r²SCAN predicts that U2WOs2 (Cmcm) (NM calculation) has an E_form of -0.07 eV per atom.